Computed values

ZrTiMo2Si8 (Pm) | DFT-PBEsol | mean atomic volume: 15 Å³ per atom